First-principles data

| Crystal | Symmetry | Case | Theory | Remark | Result |
|---|---|---|---|---|---|
| amorphous phase of HfAl2O5 | - | reaction Al-O + HCl → Al-Cl + H-O of one molecule with one Al-O bond, lowest found in a search over such bonds | rev-vdW-DF2 on r2SCAN+rVV10 geometries | the same calculation in r2SCAN+rVV10 missed its lab check on reaction energies; a learned potential made the glass; the search is unsure in glasses with a metal; includes a lasting rearrangement of the glass | reaction energy relative to the gas-phase molecule and the pristine glass (negative = exothermic) 0.02 eV |
| In-Zn-O in the amorphous phase (In:Zn at. ratio 1:2) | - | Zn atom (bonded to 4 O; 3.88 Å from the defect) at an O vacancy (charge +2; the missing O was bonded to 2 In and 2 Zn; nearest metals In at 2.4 Å, Zn at 2.5 Å, Zn at 2.7 Å, In at 2.8 Å and Zn at 2.9 Å) | r2SCAN | not checked against measurements; a learned potential made the glass; includes a lasting rearrangement of the glass; without the cell's charged background, about 0.2 eV higher per unit of positive charge; with the core hole its sign may differ | initial-state contribution to the Zn 1s binding energy shift from the average over Zn atoms in the defect-free film 0.06 eV; initial-state Zn 1s core-level binding energy shift relative to the same atom in the defect-free structure 0.10 eV |
| rutile (TiO2) | - | Ni-on-Ti substitution (Ni_Ti), charge +2, spin 1, about Cs symmetry, nucleus: Ni with 6 O at 1.85 to 1.87 Å, part of the defect, 1.86 Å from the atom with the most spin | r2SCAN on HSE06 geometries | transition-metal guests' couplings missed their lab check; a lower, rearranged state exists; the ground state is unsure; the orbital term is left out, and may be large | ⁶¹Ni anisotropic hyperfine interaction constant b (A_∥ = a + 2b) -2.54 MHz |
| CCCH2CHC(O)O(a) → CCCH2CC(O)O(a) + H(a) on the Ir(100) facet | - | - | harmonic transition-state theory on optB88-vdW//rev-vdW-DF2 | the same calculation in rev-vdW-DF2 missed its lab check on barriers | decadic logarithm of the forward rate coefficient in s⁻¹ at 200 °C 9.0; decadic logarithm of the forward rate coefficient in s⁻¹ at 300 °C 9.9; decadic logarithm of the forward rate coefficient in s⁻¹ at 400 °C 10.5; log10 k_b (s⁻¹ per site, unit coverages) at 300 °C 6.5 |
| pristine GaN(10-10) | - | C atom (in C6H16NSi; bonded to 3 H and C; C-C 1.53 Å) of reacted SiH3(NiPr2) (split into C6H16NSi (on Ga and N) and H (on Ga)), coverage 1.01 per nm² | r2SCAN+rVV10 | other products may be lower | d(C–H) 1.09 Å; vertical offset Δz from the highest non-H atom of the pre-adsorption surface 2.7 Å |
| alpha-Ga2O3 | R-3c | interstitial Zn, charge +2, no free-carrier scattering, 1e20 defects/cm³, averaged over directions | PBEsol (partly with r2SCAN force constants) + T-matrix and Boltzmann transport | the same calculation in r2SCAN missed its lab check on dopants that give free carriers; the defect's scattering is probably a little low | lattice thermal conductivity at 300 K with defect scattering from force-constant changes only (defect mass neglected) 12.2 W/(m·K) |
| amorphous 3:2:1 indium-gallium-zinc oxide | - | In atom (bonded to 6 O; 3.35 Å from the defect) at interstitial H (charge +1; as a hydroxyl; nearest metals Zn at 2.4 Å, Ga at 2.5 Å, Zn at 2.5 Å, In at 2.9 Å and In at 3.1 Å) | LAK on r2SCAN geometries | such values missed their lab check, which had only other elements; a learned potential made the glass | ¹¹⁵In NQCC (C_Q) 116 MHz |
| O vacancy with added NH near the interface of amorphous Al2O3 on amorphous SiO2 | - | 0.6 Å into the amorphous Al2O3 from interface 1 | HSE06 | one site in one model; this method missed its lab check | +1/0 trap level above the valence band edge of amorphous Al2O3 1.21 eV |
| 4H-SiC | - | As–F defect pair (As_Si–F_C), 4H polytype, charge +1, spin 1/2, on the hexagonal site of Si and the quasi-cubic site of C, about C1 symmetry, nucleus: Si with 4 C at 1.88 to 1.89 Å, 2.94 Å from the atom with the most spin | HSE06 | the isotropic part lacks core polarization | isotropic HFCC of ²⁹Si -38.9 MHz; A_dip(²⁹Si) (A∥ = A_iso + 2A_dip) -2.12 MHz |
| pristine monoclinic HfO2(-111) | - | surface Hf atom (bonded to 6 O, and to Cl of the adsorbate; 1.1 Å below the adsorbate-free surface's top heavy atom; one of 2 alike) beside intact adsorbed AlCl3, coverage 0.76 per nm² | HSE06 ΔSCF on r2SCAN+rVV10 geometries | its lab check passed, but had no case like this; its calibration, in a metal, may not carry over; less sure for a transition metal in a compound | Hf 4f7/2 BE (vs. E_vac of the adsorbate-free surface, one-point calibration to experiment) 21.76 eV |
| alpha-Al2O3 | No. 167 | Mg–N defect pair (Mg_Al–N_O), charge 0, spin 1, about C1 symmetry, nucleus: Al with 5 O at 1.83 to 1.96 Å and 1 N at 1.93 Å, 1.93 Å from the atom with the most spin | DD-PBE0 on HSE06 geometries | the isotropic part lacks core polarization | ²⁷Al isotropic hyperfine coupling constant -17.0 MHz; ²⁷Al anisotropic hyperfine constant b (A∥ = a + 2b) 2.10 MHz |
| sinoite (Si2N2O) | - | Cr-on-Si substitution (Cr_Si), charge +1, spin 1/2, about C1 symmetry, nucleus: N with 1 Cr at 1.75 Å and 2 Si at 1.77 Å, 1.75 Å from the atom with the most spin | r2SCAN on HSE06 geometries | in a test radical the isotropic part was over 25% off the all-electron value | ¹⁴N isotropic hyperfine coupling constant -9.46 MHz; dipolar hyperfine coupling T of ¹⁴N (A∥ = A_iso + 2T) -4.73 MHz |
| WC | No. 187 | Ge-on-C substitution (Ge_C) | RPBE on r2SCAN geometries | not checked against measurements | solution energy of Ge relative to bulk Ge and diamond 4.72 eV |
| N replacing O near the interface of an amorphous HfO2 layer on amorphous InGaZn4O7 | - | 4.0 Å into the amorphous InGaZn4O7 from interface 2, at a site bonded to 1 Ga + 2 Zn | HSE06 | one site in one model; the glass itself may hold the carrier; not converged with the cell's size; this method missed its lab check | 0/-1 trap level above the valence band edge of amorphous HfO2 2.13 eV; CTL (0/-1) depth below the a-HfO2 CBM 3.43 eV |
| In-Zn-O in the amorphous phase (In:Zn at. ratio 1:5) | - | O atom (bonded to 4 Zn at 1.92 to 2.11 Å), defect-free, quenched sample 4 | r2SCAN | such values missed their lab check; a learned potential made the glass | ¹⁷O quadrupole coupling constant (C_Q) -1.95 MHz; quadrupolar asymmetry 0.13 |
| Ru(C2H5)Cp(CO)2* → Ru(CH3CH)Cp(CO)2* + H* on Ru(10-15) with 8.9 co-adsorbed NH per nm² | - | 1.69 nm² cell | r2SCAN+rVV10//rev-vdW-DF2 | the same calculation in rev-vdW-DF2 missed its lab check on clean surfaces' barriers; it binds differently on the clean surface | TS energy shift, covered minus clean surface, gas-referenced 1.29 eV |
| V_O with 2 N substituted for 2 adjacent O near the amorphous SiO2/amorphous InGaZnO4 interface (model 2) | - | 1.3 Å into the amorphous InGaZnO4 from interface 2 | HSE06 | one site in one model; the glass itself may hold the carrier; the defect moves or rebonds away from this site; includes a wider rearrangement of the stack; an unsure charge correction; this method missed its lab check | +5/0 trap level above the valence band edge of amorphous InGaZnO4 1.88 eV |
| H-terminated Ge(100)-(2×1) (one H per dimer atom) | - | Si atom (in Cl5Si2; bonded to 3 Cl and Si) of the adsorbed product of the step Ge-H* + Si2Cl6 → Ge-Si(SiCl3)Cl2* + HCl (SiCl3 = trichlorosilyl), coverage 0.78 per nm² | HSE06 ΔSCF on r2SCAN+rVV10 geometries | its lab check passed, but had no case like this; the product may have lower forms | Si 2p3/2 BE (vs. E_vac of the adsorbate-free surface, one-point calibration to experiment) 107.52 eV |
| In-Ga-O in the amorphous phase (In:Ga at. ratio 1:5) | - | O atom (bonded to 1 In and 2 Ga; 3.22 Å from the defect) at an O vacancy holding two H (charge +2; as one H on metal and a hydroxyl; the missing O was bonded to 1 In and 2 Ga; nearest metals Ga at 1.8 Å, Ga at 1.9 Å, In at 2.5 Å, Ga at 3.2 Å and Ga at 3.6 Å) | HSE06 on r2SCAN geometries | such values missed their lab check; a learned potential made the glass | ¹⁷O quadrupole coupling constant (C_Q) 5.17 MHz |
| ordered Ga0.25Al0.75P | No. 215 | Mo-on-Ga substitution (Mo_Ga), an ordered alloy | DD-RSH-CAM | - | nearest-neighbor Mo-P distance (charge state +1) 2.38 Å; Mo dopant offset from the lattice site at q = +1 0.01 Å; nearest-neighbor Mo-P distance (charge state 0) 2.41 Å; Mo dopant offset from the lattice site at q = 0 0.09 Å; nearest-neighbor Mo-P distance (charge state -1) 2.45 Å; Mo dopant offset from the lattice site at q = -1 0.01 Å |
| (0001)-oriented beta-Si3N4 with surface concentrations of 6.0 NH2/nm2 and 6.0 NH/nm2 | - | reaction Si-N-H* + BCl3 → Si-N-BCl2* + HCl (next cycle's ligand exchange; following N-H* + SiCl4 → N-SiCl3* + HCl and then N-SiCl3* + NH3 → N-SiCl2(NH2)* + HCl and then N-SiCl2(NH2)* + NH3 → N-SiCl(NH2)2* + HCl and then N-SiCl(NH2)2* + NH3 → N-Si(NH2)3* + HCl; the grafted Si is bonded to one NH of the surface), 1.50 nm² cell | HSE06-D3(BJ)//r2SCAN+rVV10 | r2SCAN+rVV10 missed its lab check on barriers | forward barrier from the adsorbed state 1.04 eV; E(TS) − E(separated reactants) -0.82 eV; reverse barrier height measured from the adsorbed product state 0.15 eV; overall energy barrier including desorption (largest rise from any state to a subsequent one) 1.18 eV |
| HfZrO4 | Cmmm | Cr on Zr's site | r2SCAN with HSE06 band edges | this method missed its lab check | highest stable charge q 2 e; minimum stable charge state -2 e |
| AlN | P63mc | As on N's site at the threading screw (c-type) dislocation, Burgers vector [0001], line along [0001], lowest core structure found, one defect per 10.0 Å of line | r2SCAN | - | nearest-neighbor distance of As at the dislocation core, charge state 0 2.47 Å; net atomic charge of As at the dislocation core from Löwdin population analysis, charge state 0 -0.30 e; distance of the lowest-energy site from the dislocation core centre, charge state 0 1.7 Å; ΔV/V (Voronoi) of its most favorable site in the clean core (q = 0) 24.5 % |
| Ga-Zn-O in the amorphous phase (Ga:Zn at. ratio 2:1) | - | O atom (bonded to 2 Ga; to 2 Ga and 1 Zn without the defect; 1.68 Å from the defect) at interstitial H (charge +1; as a hydroxyl; nearest metals Ga at 2.3 Å, Ga at 2.4 Å, Ga at 2.6 Å, Ga at 3.3 Å and Ga at 3.3 Å) | LAK on r2SCAN geometries | such values missed their lab check; a learned potential made the glass | ¹⁷O quadrupole coupling constant (C_Q) -4.60 MHz |